Ta incorporated on the Ti sublattice in Pt₉Ti₂Zr [P4/mmm, tetragonal] (1 of 4 replaced) was studied in HSE (remark: doubtful: the average over energy may be far from the value at the Fermi level itself, and can even change the other way), where its D(E) averaged from about 0.4 eV below to about 0.4 eV above EF equals 0.491 states/eV per atom. Within LDA, the (110) facet of CoIrTiSi [F-43m, cubic] (4.2 Å slab) (remark: not the ground state) is found to have a workfunction of 4.45 eV.